{"formula": "W5Si3 (tungsten silicide)", "sg": "I4/mcm", "case": "Si self-interstitial (Si_i), lowest-energy non-dumbbell interstitial found, in an open site", "xc": "r²SCAN + dilute-defect thermodynamics", "remark": "not checked against measurements", "effective formation energy at 300 °C in the stoichiometric crystal [eV]": 5.44, "effective formation energy at 300 °C with 0.2 at.% excess Si [eV]": 4.60, "effective formation energy at 300 °C with 0.2 at.% excess W [eV]": 5.75}
{"formula": "the reaction CH3CH(CH3)CH3* → CH3CH(CH2)CH3* + H* on Al-terminated γ-TiAl(110)", "xc": "rev-vdW-DF2", "carbon-hydrogen distance in the activated complex (bond being broken) [Å]": 1.55, "abs(ν_imag) at the TS, rigid slab [cm⁻¹]": 1346, "total net Bader charge of the adsorbed species in the TS geometry [e]": -0.76, "zero-point energy correction to the forward activation energy [eV]": -0.18}
{"formula": "Ru incorporated on an interfacial Al lattice site in a commensurate RuAl(110)/Ti(0001) heterostructure", "case": "substituting for Al 1.3 Å from the interface plane, one antisite atom per 1.26 nm², matched at 10:18 surface cells, rotated by 5.3°, Ti strained by -2.2% and -4.2%", "xc": "DFT-r2SCAN", "remark": "not checked against measurements; an idealized interface, with no sites tried inside the Ti; a lower structure may exist; a lower, rearranged form isn't counted", "segregation energy E_seg (zero: solute substituting in bulk RuAl, negative: bound) [eV]": -0.21}
{"formula": "oxidation of the Ge–H bond in Ge(OH)3-H by peracetic acid in aqueous solution", "case": "3 additional explicit water molecules, 1 M etchant, stepwise oxidation", "xc": "ωB97M-V/SMD//B3LYP-D4", "remark": "this method missed its lab check", "electronic energy of the entrance-channel complex relative to the separated-reactant asymptote [kJ mol⁻¹]": -44.9, "Eel(TS1) − Eel(separated reactants) for Ge–O bond formation with 2 H transfers [kJ mol⁻¹]": 2.6, "adduct-intermediate electronic energy measured from the reactants at infinite separation [kJ mol⁻¹]": -15.0, "E_elec(PC) rel. to isolated reactants [kJ mol⁻¹]": -427.2}
{"formula": "reaction TaCp(CO)4(g) + 3 Al(CH3)3(g) + 28/11 H2(g) → Al3Ta(s) + CpH(g) + 27/22 C2H4(g) + 4 CO(g) + 72/11 CH4(g)", "xc": "ωB97M(2) with measured sublimation enthalpies and rev-vdW-DF2's formation energy of the solid", "remark": "the same calculation in ωB97M-V missed its lab check", "reaction enthalpy at 298 K [eV]": -0.75}
{"formula": "InGaZnO4 in the amorphous phase", "case": "O atom (bonded to 2 In, 1 Ga and 1 Zn; 2.47 Å from the defect) at an O vacancy holding one H (charge -1; as H on metal; the missing O was bonded to 2 In and 1 Ga; nearest metals Ga at 2.1 Å, Ga at 2.3 Å, In at 2.6 Å, In at 2.8 Å and In at 3.5 Å)", "xc": "DFT-r2SCAN", "remark": "such values missed their lab check; a learned potential made the glass; it may ionize in a larger cell; metals trap two of the electrons, and in HSE06 such forms are almost never as stable as charge +1", "C_Q(¹⁷O) [MHz]": 2.84, "η (EFG)": 0.13}
{"formula": "O vacancy in the near-interface region of a SiO2/Si3N4 heterostructure", "case": "2-coordinated site (all Si) in amorphous Si3N4, 0.4 Å away from interface 2", "xc": "HISS", "remark": "one site in one model; a metastable level in HSE06; the glass itself may hold the carrier; the same calculation in HSE06 missed its lab check", "ε(+1/0) − E_VBM, a-Si3N4 [eV]": 0.58}
{"formula": "hydroxylated m-HfO2(-111) with terminal and bridging OH coverages of 2.3 and 2.3 nm⁻²", "case": "C atom (bonded to 3 H and C; 1.6 Å above the adsorbate-free surface's top heavy atom) of intact adsorbed ZnEt2, surface coverage 0.76 nm⁻²", "xc": "r²SCAN+rVV10", "r(C-H) [Å]": 1.09, "d_C-C [Å]": 1.53}
{"formula": "gas-phase reaction SnCl3 → SnCl2 + Cl", "xc": "a collision-limit estimate on PBE0-D3(BJ)", "remark": "not checked against measurements", "log10 of an upper bound on the high-pressure rate constant in s⁻¹ at 200 °C": -4.6, "log10 of an upper bound on the high-pressure rate constant in s⁻¹ at 300 °C": -0.9, "log10 of an upper bound on the high-pressure rate constant in s⁻¹ at 400 °C": 1.6}
{"formula": "amorphous indium-gallium oxide (3:1 In:Ga)", "case": "In atom (bonded to 6 O at 2.11 to 2.32 Å), quenched structure 4, no defects", "xc": "LAK on r²SCAN geometries", "remark": "such values missed their lab check, which had only other elements; a learned potential made the glass", "¹¹⁵In NQCC (C_Q) [MHz]": 114}
{"formula": "Pt(111) with 8.4 F per nm² on its terrace", "case": "etch step *PtF3 + *F → PtF4(g) (the Pt is an adatom, and takes F from the terrace), 1.07 nm² cell", "xc": "rev-vdW-DF2//r²SCAN+rVV10", "remark": "not checked against measurements; its electronic state is in doubt", "reaction energy to the adsorbed products, before desorption [eV]": -0.18, "ΔE_reaction (product adsorbed, most stable form found) [eV]": -0.35}
{"formula": "reaction 3 RhF6(g) + 17/2 SiH4(g) → Rh3Si4(s) + 9/2 SiF4(g) + 17 H2(g)", "xc": "rev-vdW-DF2", "remark": "this method missed its lab check, putting depositions too far uphill", "reaction energy without zero-point or thermal corrections [eV]": -50.70, "Gibbs free energy of reaction at 200 °C and 1 bar partial pressure of each gas [eV]": -55.94, "Gibbs free energy of reaction at 300 °C and 1 bar partial pressure of each gas [eV]": -56.94, "Gibbs free energy of reaction at 400 °C and 1 bar partial pressure of each gas [eV]": -57.97}
{"formula": "V_O in a-In-Ga-O (In:Ga = 1:2)", "case": "EF = E_CBM, μ = ½E(O2)", "xc": "DFT-HSE06", "remark": "a learned potential made the glass; not checked against measurements; some of its traps are shallow in r2SCAN, and may ionise in a larger cell", "σ(E_f) over sites, q = 0 [eV]": 0.40}
{"formula": "clean Mo(110)", "case": "tricarbonyl(cycloheptatriene)molybdenum adsorbed on a full inhibitor layer of pyridine (bound by pyridine → C5H4N* + ½ H2; 4.6 per nm²), supercell area of 1.54 nm²", "xc": "r²SCAN+rVV10", "remark": "not checked against measurements", "molecular adsorption energy, E(surface + molecule) − E(surface) − E(molecule) [eV]": -0.63}
{"formula": "isolated neutral Sn–Sn diatomic system", "case": "lowest-lying state found, classical elastic scattering, repulsive part of the interaction, vs. relative kinetic energy", "xc": "scalar-relativistic LDA", "remark": "not checked against measurements", "momentum-transfer cross section at 100 eV [Å²]": 5.37, "momentum-transfer cross section at 300 eV [Å²]": 3.56, "momentum-transfer cross section at 1000 eV [Å²]": 2.04, "momentum-transfer cross section at 3000 eV [Å²]": 1.10}
{"formula": "bixbyite In2O3", "sg": "Ia-3", "case": "Cr on In's site, on the In site with 6 O neighbours at a mean 2.19 Å, net spin 2 μB at charge +1 and 3 μB at charge 0, in a metastable form at charge 0", "xc": "r²SCAN + one-dimensional multiphonon theory with HSE06 coupling", "remark": "the host also self-traps holes; from an extrapolated curve; such values missed their lab check badly, and real capture can be far faster", "hole capture cross section by direct multiphonon emission at 300 K for the defect in charge state 0 [cm²]": 7.5e-16}